Simulation summary

With B3LYP-D4/C-PCM, we obtain for the intermediate in the aqueous cleavage of the Si-Si bond of Si(SiH3)(OH)2-SiH3 (a cluster model of silicon) by water (1 further explicit water, in pure water, associative path; at this point: adduct) a Si–Si distance to the leaving group of 2.362 Å.
With B3LYP-D4/C-PCM, we obtain for the second transition structure in the aqueous cleavage of the silicon-silicon bond of SiH₂(SiH₃)-SiH₃ (a cluster model of silicon) by HF (2 further explicit waters, etchant at 1 mol/L, associative path; at this point: Si-Si breaks and H transfer) a Si–Si distance to the leaving group of 2.739 Å and a magnitude of the imaginary frequency ν‡ of 102 cm⁻¹.
Calculations on the second intermediate in the aqueous cleavage of the Si-Si bond of SiH2-Si on an edge of a ten-atom cage cut from silicon and capped with H, as on a (100) face (a cluster model of silicon) by HF (3 further explicit waters, etchant at 1 mol/L, associative path; at this point: with the bond broken and a new group on the center) with B3LYP-D4/C-PCM yield a Si–Si distance to the leaving group of 2.979 Å, a Si–F distance to the incoming group of 1.696 Å and an angle θ between the newly formed bond and the bond to the leaving group (LG) of 171 °.
With B3LYP-D4/C-PCM, we obtain for the second transition state in the aqueous oxidation of the Si-Si bond of SiF3-Si(SiH3)2GeH3 (a cluster model of SiGe) by H2O2 (3 further explicit waters, etchant at 1 mol/L, multistep oxidation; at this point: Si-O forms, Si-Si breaks, O-O breaks and H transfer) a Si–Si distance to the leaving group of 2.457 Å and a magnitude of the imaginary frequency ν‡ of 414 cm⁻¹.
With B3LYP-D4/C-PCM, we obtain for the intermediate in the aqueous cleavage of the Si-Si bond of SiF3-SiH3 (a cluster model of silicon) by water (helped by H3PO4) (3 further explicit waters, etchant at 1 mol/L, associative path; at this point: adduct) a Si–Si distance to the leaving group of 2.346 Å, a Si–O distance to the incoming group of 1.692 Å and an angle θ between the newly formed bond and the bond to the leaving group (LG) of 125 °.
Calculations on the second intermediate formed when F⁻ cleaves the Si-Si bond of Si(SiH₃)(OH)₂-SiH₃ (cluster model of silicon) in water (1 further explicit water, etchant at 1 mol/L, associative path; at this point: with the bond broken and a new group on the center) with B3LYP-D4/C-PCM yield a Si–Si distance to the leaving group of 4.497 Å, a Si–F distance to the incoming group of 1.636 Å and an angle θ between the newly formed bond and the bond to the leaving group (LG) of 90 °.
Calculations on the third transition state in the aqueous oxidation of the Si-Si bond of Si(OH)3-SiH2PH2 (a cluster model of phosphorus-doped silicon) by peracetic acid (3 further explicit waters, etchant at 1 mol/L, multistep oxidation; at this point: Si-O forms, Si-Si breaks, O-O breaks and H transfer) with B3LYP-D4/C-PCM yield a Si–Si distance to the leaving group of 2.426 Å and a magnitude of the imaginary frequency ν‡ of 448 cm⁻¹.
With ωB97X-D3(BJ), we obtain for the gas-phase silylation SiH3N(CH3)2 + Si2Cl6 → CH3N(CH3)SiH2SiCl3 + SiHCl3 a Si-Si distance (new bond in the first product) of 2.33 Å, a Si-Si Mayer bond order (new bond in the first product) of 0.90, a Hirshfeld atomic charge of the silicon at the reaction centre in the first product of 0.28 e, a Si-H bond length in the second product (bond formed by the reaction) of 1.47 Å, a BO_Mayer(Si–H) of the new bond in product 2 of 0.94 and a Hirshfeld (stockholder) charge on the second product's Si atom of 0.35 e.
Calculations on the first transition state in the aqueous cleavage of the Si-Si bond of SiF2-Si on an edge of a ten-atom cage cut from silicon and capped with H, as on a (100) face (a cluster model of silicon) by HF with H3O⁺ (3 further explicit waters, etchant at 1 mol/L, its parts already together, associative path; at this point: Si-F forms and H transfer) with B3LYP-D4/C-PCM yield a Si–Si distance to the leaving group of 2.346 Å, a magnitude of the imaginary frequency ν‡ of 207 cm⁻¹, an interatomic distance r(Si-F) for the developing bond of 2.252 Å and an angle between the forming bond and the leaving-group bond of 85 °.
Calculations on the fourth transition state in the aqueous cleavage of the Si-Si bond of SiF3-SiH(SiH3)2 (a cluster model of silicon) by water (3 further explicit waters, in pure water, associative path; at this point: Si-Si breaks and 2 H transfers) with B3LYP-D4/C-PCM yield a Si–Si distance to the leaving group of 3.254 Å and a magnitude of the imaginary frequency ν‡ of 133 cm⁻¹.
With B3LYP-D4/C-PCM, we obtain for the second intermediate in the aqueous cleavage of the Si-Si bond of SiF3-Si(SiH3)2GeH3 (a cluster model of SiGe) by HF (3 further explicit waters, etchant at 1 mol/L, associative path; at this point: adduct) a Si–Si distance to the leaving group of 2.395 Å, a Si–O distance to the incoming group of 2.075 Å and an angle θ between the newly formed bond and the bond to the leaving group (LG) of 86 °.
Calculations on the first transition state in the aqueous cleavage of the Si-Si bond of SiH(SiH3)2-SiH3 (a cluster model of silicon) by F⁻ (2 further explicit waters, etchant at 1 mol/L, associative path; at this point: Si-F forms) with B3LYP-D4/C-PCM yield a Si–Si distance to the leaving group of 2.415 Å, a magnitude of the imaginary frequency ν‡ of 88 cm⁻¹, an interatomic distance r(Si-F) for the developing bond of 2.115 Å and an angle between the forming bond and the leaving-group bond of 177 °.
With ωB97X-D3(BJ), we obtain for the gas-phase addition MoO2(acac)2 + Si2H6 → Mo(SiH3O)2(acac)2 (acac: acetylacetonate) a silicon–silicon distance for the ruptured bond in the reaction product of 4.88 Å, a Mayer bond order of the broken Si–Si bond in the product of 0.00, a length of the newly formed Si–O bond in the product of 1.64 Å, a q(Mo) (Hirshfeld, product) of 0.81 e and a Hirshfeld atomic charge of the silicon at the reaction centre in the product of 0.35 e.
With B3LYP-D4/C-PCM, we obtain for the third transition state in the aqueous cleavage of the Si-Si bond of Si(SiH3)2F-SiH3 (a cluster model of silicon) by water (helped by NH3) (3 further explicit waters, etchant at 1 mol/L, associative path; at this point: H transfer) a Si–Si distance to the leaving group of 3.976 Å and a magnitude of the imaginary frequency ν‡ of 887 cm⁻¹.
Calculations on the first transition state in the aqueous cleavage of the Si-Si bond of SiH2-Si on an edge of a ten-atom cage cut from silicon and capped with H, as on a (100) face (a cluster model of silicon) by NH2O⁻ (3 further explicit waters, etchant at 1 mol/L, associative path; at this point: Si-O forms) with B3LYP-D4/C-PCM yield a Si–Si distance to the leaving group of 2.338 Å, a magnitude of the imaginary frequency ν‡ of 69 cm⁻¹, an interatomic distance r(Si-O) for the developing bond of 2.451 Å and an angle between the forming bond and the leaving-group bond of 83 °.
With B3LYP-D4/C-PCM, we obtain for the earliest first-order saddle point in the aqueous HF₂⁻ cleavage of the Si-Si linkage of SiH₂(SiH₃)-SiH₃, a cluster representing silicon (4 further explicit waters, etchant at 1 mol/L, associative path; at this point: Si-F forms and 2 H transfers) a Si–Si distance to the leaving group of 2.420 Å, a magnitude of the imaginary frequency ν‡ of 135 cm⁻¹, an interatomic distance r(Si-F) for the developing bond of 2.094 Å and an angle between the forming bond and the leaving-group bond of 177 °.